DFT results

compound	space group	case	method	average transverse strain [%]
ordered Cd0.2Zn0.8S	R3m, rhombohedral	[0001] axis strained uniaxially by +2%	GGA-PBEsol	-0.530
ScInAl2O6	P-3m1, trigonal	[11-20] axis strained uniaxially by -2%	GGA-PBEsol	0.640
tetragonal pentatungsten trisilicide	-	[001] axis strained uniaxially by +2%	GGA-PBEsol	-0.513
aluminum nitride	-	[11-20] axis strained uniaxially by +1%	GGA-PBE	-0.246
ordered CuS0.5Se0.5	P3m1, trigonal	[0001] axis strained uniaxially by +1.5%	GGA-PBE	-0.253
LaYAl2O6	I-42m, tetragonal	[110] axis strained uniaxially by +2.4%	GGA-PBEsol	-0.607
TiCoSi	P-62m, hexagonal	[1-100] axis strained uniaxially by -1%	GGA-PBE	0.286
Li2Mg4CoAu	R-3m	-1.2% uniaxial strain along [0001]	GGA-PBEsol	0.213
SrTi2B2O7	R32, rhombohedral	[11-20] axis strained uniaxially by +1.5%	GGA-PBEsol	-0.614
1T-platinum diselenide	-	[1-100] axis strained uniaxially by -1%	PBE+D3(BJ)	0.391
KLaTi2O6	I-42m, tetragonal	[001] axis strained uniaxially by -1%	GGA-PBEsol	0.301
hexagonal lanthanum oxide	-	[1-100] axis strained uniaxially by +1.5%	GGA-PBEsol	-0.609
NdMn2Si2	I4/mmm, tetragonal	[001] axis strained uniaxially by -2%	GGA-PBEsol	0.671
ZnSnAsSb	R3m	+2% uniaxial strain along [1-100]	GGA-PBEsol	-0.514
ordered Zr0.25Ti0.75O2	P-4m2, tetragonal	[110] axis strained uniaxially by -1.5%	GGA-PBEsol	0.637
Mn3ZnF8	P-42m, tetragonal	[001] axis strained uniaxially by +2.4%	GGA-PBEsol	-0.728
In4GaAl2P7	R3m, rhombohedral	[0001] axis strained uniaxially by -1%	GGA-PBEsol	0.234
CoNiSi4	P4/mmm, tetragonal	[001] axis strained uniaxially by -1%	GGA-PBE	0.395
silicon carbide	P-6m2, hexagonal	[1-100] axis strained uniaxially by +1%	r2SCAN+rVV10	-0.193
Hg2PI	R3m, rhombohedral	[11-20] axis strained uniaxially by +2.4%	PBE+D3(BJ)	-0.832
LiIrAu	Imma, orthorhombic	[100] axis strained uniaxially by -3.6%	GGA-PBEsol	1.127
CrTi4NbN6	P-3m1, trigonal	[0001] axis strained uniaxially by +0.5%	GGA-PBEsol	-0.135
Ba2HfZrO6	P4/mmm	+0.75% uniaxial strain along [001]	GGA-PBEsol	-0.149
NiAgCu2	R3m, rhombohedral	[0001] axis strained uniaxially by -1%	GGA-PBE	0.284
Ba3ZrHf2O9	P4/mmm, tetragonal	[001] axis strained uniaxially by +3%	LDA	-0.549
Lu2S3	R-3c	-1% uniaxial strain along [11-20]	GGA-PBEsol	0.370
ordered Hf0.25Zr0.75O2	I-42m, tetragonal	[110] axis strained uniaxially by +1.5%	GGA-PBEsol	-0.495
VAlO3	R32, rhombohedral	[11-20] axis strained uniaxially by +1%	GGA-PBEsol	-0.318
VSn3S4Se4	P-3m1	-1% uniaxial strain along [1-100]	PBE+D3(BJ)	0.331
CoAg2Cu5	P3m1	-2.25% uniaxial strain along [1-100]	GGA-PBE	0.816
h-tungsten trioxide	P6/mmm, hexagonal	[0001] axis strained uniaxially by +1.6%	GGA-PBEsol	-0.103
SnSeTe	P3m1, trigonal	[1-100] axis strained uniaxially by -2.25%	PBE+D3(BJ)	0.891